Computed values

[PET-MAD-S 1.6 (machine-learned potential)] Pb₃Sn₂Si₃ in Cmm2, -1% equibiaxial strain in (001): energy relative to the unstrained cell = 1.248 meV/atom, mean in-plane stress, positive in tension = -0.633 GPa
[r2SCAN] wolframite-type zinc tungstate, under uniaxial strain of +2% in the [010] direction: energy relative to the unstrained cell = 1.880 meV/atom, uniaxial stress, positive in tension = 2.677 GPa
[AM05] K₅H₄F in R3̄m, +1.2% shear, axes [0001] and [112̄0]: energy relative to the unstrained cell = 0.122 meV/atom, shear stress = 0.149 GPa
[BLYP] Al₃YO₆ in R3, under uniaxial strain of +2.25% in the [0001] direction: energy relative to the unstrained cell = 3.890 meV/atom, uniaxial stress, positive in tension = 5.502 GPa
[PET-OMAD-S+D3(BJ) (machine-learned potential)] ordered Ga₀.₈Al₀.₂As₀.₆Sb₀.₄ in R3m, +2.4% equibiaxial strain in (101̄0): energy relative to the unstrained cell = 10.07 meV/atom, mean in-plane stress, positive in tension = 2.711 GPa
[SevenNet-0 (machine-learned potential)] Sc₂CS in R3m, -1% equibiaxial strain in (0001): energy relative to the unstrained cell = 2.398 meV/atom, mean in-plane stress, positive in tension = -2.575 GPa
[vdW-DF2] InN in F-43m, -1.6% biaxial strain in the (001) plane: energy relative to the unstrained cell = 3.706 meV/atom, mean in-plane stress, positive in tension = -2.098 GPa
[rSCAN] ordered Ge₀.₇₅Si₀.₂₅ in Pmma, biaxially strained by +3% in the (010) plane, cell otherwise fixed: energy relative to the unstrained cell = 23.26 meV/atom, mean in-plane stress, positive in tension = 5.230 GPa
[PET-OMAD-S (machine-learned potential)] layered hexagonal MoMgN₂, +4.5% equibiaxial strain in (101̄0): energy relative to the unstrained cell = 61.42 meV/atom, mean in-plane stress, positive in tension = 20.99 GPa
[PET-OMAD-S (machine-learned potential)] CsPSSe₂ in Immm, under uniaxial strain of +1.6% in the [100] direction: energy relative to the unstrained cell = 0.674 meV/atom, uniaxial stress, positive in tension = 0.399 GPa
[PBEsol] FeSi-type ruthenium monosilicide, +1.5% equibiaxial strain in (001): energy relative to the unstrained cell = 5.456 meV/atom, mean in-plane stress, positive in tension = 4.487 GPa
[AM05] PdLaGe₂Si in I4mm, +2% equibiaxial strain in (100) (remark: doubtful): energy relative to the unstrained cell = 5.259 meV/atom
[r2SCAN] thortveitite-type indium germanate in C2/m, +2.4% shear, axes [100] and [010]: energy relative to the unstrained cell = 1.179 meV/atom, shear stress = 1.213 GPa
[vdW-DF-cx] barium hexafluorosilicate (BaSiF₆) in Fm3̄m, +1.5% equibiaxial strain in (001): energy relative to the unstrained cell = 3.655 meV/atom, mean in-plane stress, positive in tension = 1.807 GPa
[SCAN+rVV10] layered perovskite strontium orthotitanate, +1% equibiaxial strain in (110): energy relative to the unstrained cell = 2.086 meV/atom, mean in-plane stress, positive in tension = 2.779 GPa
[rVV10] LuBrI₂ in P2₁/m, biaxially strained by +1.5% in the (010) plane, cell otherwise fixed: energy relative to the unstrained cell = 1.310 meV/atom, mean in-plane stress, positive in tension = 0.386 GPa
[LDA] TlCs₄I₄Cl in I4, +1.6% strain along the [100] axis, no transverse cell relaxation: energy relative to the unstrained cell = 1.209 meV/atom, uniaxial stress, positive in tension = 0.490 GPa
[CHGNet 0.3.0 (machine-learned potential)] RbY2InS4 in P-6m2, +2% biaxial strain in the (11-20) plane, other dimensions held: energy relative to the unstrained cell = 2.271 meV/atom, mean in-plane stress, positive in tension = 1.074 GPa
[PBEsol] B₂PSb in R3m, +3% equibiaxial strain in (0001): energy relative to the unstrained cell = 24.49 meV/atom, mean in-plane stress, positive in tension = 8.477 GPa
[SOGGA] ordered Mg₀.₂Zn₀.₈S₀.₈Se₀.₂ in R3m, +3% equibiaxial strain in (0001): energy relative to the unstrained cell = 14.47 meV/atom, mean in-plane stress, positive in tension = 3.796 GPa
[LDA] ordered Mg₀.₅Cd₀.₅Se in P4̄m2, +1.5% equibiaxial strain in (100): energy relative to the unstrained cell = 2.771 meV/atom, mean in-plane stress, positive in tension = 1.198 GPa
[MACE-MPA-0 (machine-learned potential)] ordered Si₀.₅Ge₀.₅ in P6̄m2, -0.5% equibiaxial strain in (0001): energy relative to the unstrained cell = 0.630 meV/atom, mean in-plane stress, positive in tension = -0.932 GPa
[BEEF-vdW] ordered In₀.₅Ga₀.₅S₀.₅Te₀.₅ in P3̄m1, -1.5% equibiaxial strain in (0001): energy relative to the unstrained cell = 3.163 meV/atom, mean in-plane stress, positive in tension = -1.026 GPa
[r2SCAN] β-gallium oxide in C2/m, +2.4% equibiaxial strain in (100): energy relative to the unstrained cell = 9.239 meV/atom, mean in-plane stress, positive in tension = 5.775 GPa